compound & symmetry & theory & net magnetic moment [μB per atom] \\
\hline
CaHf$_4$Pd$_3$ & P4/mmm, #123 & r²SCAN & 0.00 \\